First-principles data

Formula, Case, Method, Remark, Result
"Si(100)(2×1)-Cl, one Cl per dimer atom, with F substituted for Cl at 3.4 nm⁻²", "one impact of a neutral 25 eV Ar atom, at normal incidence onto a 0 K slab, aimed 0.1 Å from the highest Si, flight line 0.58 Å from F (1.5 Å above the top) and 0.10 Å from Si (at the top), depth below the top host atom, heights above it negative", r2SCAN molecular dynamics, "one trajectory, not a mean", E_k(projectile) at t = 1.2 fs 25.02 eV; E_k(projectile) at t = 7.1 fs 24.89 eV; E_k(projectile) at t = 13.1 fs 23.18 eV; E_k(projectile) at t = 19.7 fs 13.83 eV; E_k(projectile) at t = 21.3 fs 11.15 eV; E_k(projectile) at t = 30.3 fs 5.85 eV
α-quartz SiO₂(0001) with 9.7 geminal silanols/nm² and 5.6 added HF/nm², "one impact of a neutral 25 eV Ar atom, incident along the normal, aimed at a point 0.1 Å from the highest Si atom, on a line that passes 0.63 Å from O 3.1 Å above the top and 0.63 Å from H 2.6 Å above the top, slab at 0 K, at the moment of the greatest force on the projectile", r2SCAN molecular dynamics, "the total energy wasn't well conserved; one trajectory, not a mean", projectile KE 14.01 eV